First-principles data

compound; symmetry; case; functional; remark; result
Sr₂AgP; R3̄m; -; PET-OMat-S (machine-learned potential); without LO-TO splitting; ω_max(Γ) 205 cm⁻¹
ordered In₀.₂₅Ga₀.₅Al₀.₂₅As; Amm2; -; SCAN; doubtful: it includes the strain energy of another functional's geometry; E_f -0.40 eV/atom
ScInZnSe₃; Cmcm; +2% biaxial strain in the (010) plane, other dimensions held; DFT-r2SCAN; -; "strain energy 5.923 meV/atom; average of the two in-plane principal stresses (tension taken as positive) 1.829 GPa"
TaTi₃CN; Imm2; -; HSEsol+SOC; -; electronic DOS in a window of about ±0.2 eV centered on the Fermi energy 0.285 states/eV per atom